Computed values

Crystal & Space group & System & Theory & Result \\
\hline
Al2PSb & Cm & - & DFT (r2SCAN) & mean distance from the Al site to its 4 nearest neighbours 2.525 Å \\
InAl2N3 & No. 119 & uniaxial [110] strain of -1.5% & hybrid DFT (HSE06) & calculated band gap 2.9 eV \\
Nb2WMo & No. 225 & - & optB88-vdW & volume 17 Å³ per atom \\
ZnPSe & No. 31 & - & DFT (PBEsol) & volume 19 Å³ per atom \\
FeAsO4 & No. 109 & - & PET-OMat-S (machine-learned potential) & lowest optical phonon at the zone centre (negative if imaginary) 111.2 cm⁻¹ \\
AgLi2PS4 & I-42m & - & DFT (r2SCAN) & density 2.932 g/cm³; mean distance to the nearest neighbour 2.210 Å; lattice constant a 5.592 Å; lattice constant c 10.18 Å; mean distance from the Li site to its 4 nearest neighbours 2.404 Å \\
KLaSnF6 & No. 143 & - & hybrid DFT (HSE06) & calculated smallest direct gap 5.371 eV; hole mass (harmonic mean over directions) 2.496 m_e; shear modulus (Hill average) 19.73 GPa; Young's modulus (Hill average) 51.02 GPa; elastic constant C11 59.15 GPa; elastic constant C12 28.00 GPa \\
Mn2FeGe & No. 123 & - & DFT (PBEsol) & density of states within about 0.2 eV of the Fermi level 0.639 states/eV per atom; mean Fermi velocity 2.240 10⁵ m/s; spin polarisation near the Fermi level 26.30 %; shear modulus (Hill average) 103.8 GPa; Young's modulus (Hill average) 267.2 GPa; elastic constant C11 297.6 GPa \\
NaCuHgSnSe4 & No. 82 & biaxially strained by +1.2% in the (110) plane & SevenNet-0 (machine-learned potential) & volume 29 Å³ per atom \\
PbCoCu2O4 & P4/mmm & - & mTASK & magnetic moment 0.3 μB per atom \\
GaAl4P5 & No. 82 & - & DFT (PBEsol) & bulk modulus 87 GPa \\
Cd2Zn3S3Se2 & No. 44 & biaxially strained by +2% in the (010) plane & DFT (LDA) & volume 23 Å³ per atom \\